Calculated properties

Pb5Se3Te2 in C2/m, (110) surface, 8.3 Å film
functional: rSCAN
ionization energy: 4.88 eV

CdO2Zn in R3m, No. 160
functional: MACE-MPA-0+D3(BJ) (machine-learned potential)
volume: 14.2 Å³/atom